Within PBE, NaNiSe2 [C2/c] is found to have a density of states within about 0.2 eV of the Fermi level of 0.664 states/eV per atom.